Simulation summary

CrRu2 in C2/m, (001) surface, 6.0 Å film / DFT (r2SCAN) (remark: doubtful) / net magnetic moment: 0.55 μB per atom
Y2ScN3 in Immm, (010) surface, 9.5 Å film / r²SCAN+SOC / ionization potential: 3.31 eV
HgCsBrI2(100) surface in P2_1/m, 7.8 Å film / hybrid DFT (HSE06) / computed smallest direct gap: 3.684 eV
RbMg4Bi3 in P4/mmm, neutral Mg interstitial, 32-atom cell / DFT (r2SCAN) / largest shift of a host atom: 0.089 Å
CsCuBr3 in I4/mmm, neutral Br vacancy (site 1 of 2), 30-atom cell, from the pure elements / MACE-MPA-0+D3(BJ) (machine-learned potential) / formation energy: 1.44 eV
PdAl6Ge2 in P31m, neutral H interstitial, 27-atom cell, from the pure elements / hybrid DFT (HSE06) (remark: doubtful: it includes the strain energy of another functional's geometry) / formation energy: 0.50 eV
ZnNiCaSr in R3m, neutral antisite zinc on the nickel sublattice (Zn_Ni), 28-atom cell / hybrid DFT (HSE06) / density of states within about 0.4 eV of the Fermi level: 0.561 states/eV per atom
Ir4ZrMg3 in Im-3m, neutral antisite iridium on the zirconium sublattice (Ir_Zr), 32-atom cell / DFT (PBEsol) / density of states within about 0.4 eV of the Fermi level: 0.490 states/eV per atom
La4ZnAl2 in R-3m, (10-11) surface, 13.4 Å film / DFT (PBEsol) / work function: 3.06 eV
NiCu7Zn4 in P-1, neutral Cu vacancy (next to 6 Cu and 6 Zn), 24-atom cell, from the pure elements / r²SCAN+rVV10 / formation energy: 0.85 eV
LaZnSi in P-6m2, Ag substituting for Zn, 1 in 8 / DFT (LDA) (remark: doubtful: it includes the strain energy of another functional's geometry) / substitution energy: 0.38 eV
SnCs2Br4I2 in I4/mmm, neutral antisite iodine on the bromine sublattice (I_Br), 36-atom cell / DD-r²SCANH / computed gap between filled and empty levels: 2.633 eV
PdRh(11-20) surface in P3m1, 5.4 Å film / r²SCAN+SOC / density of states within about 0.2 eV of the Fermi level: 1.690 states/eV per atom
Ir4YCa in F-43m, neutral antisite iridium on the yttrium sublattice (Ir_Y), 24-atom cell / DFT (LDA) / density of states within about 0.4 eV of the Fermi level: 0.887 states/eV per atom
CuPdMg3 in Cmcm / DFT (PBEsol) / volume: 16.7 Å³ per atom
AuY, thin film exposing the (100) face, about 11 Å thick / DFT (PBEsol) / density of states within about 0.2 eV of the Fermi level: 0.749 states/eV per atom
wolframite InTaO4 in P2/c, Ni substituting for In, 1 in 4 / DFT (r2SCAN) / computed gap between filled and empty levels: 0.484 eV
TaHf3SiGe in Aem2 / MS-PBEl / volume: 17.9 Å³ per atom
NiZrGe(10-10) surface in P6_3mc, 10.6 Å film / MGGAC / computed band gap: 0.00 eV
Au2MgCa(11-20) surface in R-3m, 9.3 Å film / DFT (r2SCAN) / mean distance to the nearest neighbour: 2.821 Å / distance between the film's outermost nuclei: 6.925 Å / shortest distance between two atoms: 2.724 Å
Mn2GeSe4(101) surface in I-42m, 15.2 Å film / MGGAC (remark: not the ground state) / net magnetic moment: 1.43 μB per atom
InCuAgHf, thin film exposing the (110) face, about 14 Å thick, with Pd for the outermost Ag / DFT (PBEsol) / mean distance to the nearest neighbour: 2.670 Å / height between the outermost atoms: 12.67 Å / distance from a replaced site to the nearest atom of the rest of the film: 2.528 Å
Zn4ZrHf(100) surface in Immm, 4.3 Å film / PET-OMAD-S (machine-learned potential) / surface energy: 1.59 J/m²
Ga2FeRu4Mn in P4/mmm / DFT (r2SCAN) / density of states within about 0.4 eV of the Fermi level: 0.612 states/eV per atom / largest spin moment on one atom: 3.048 μB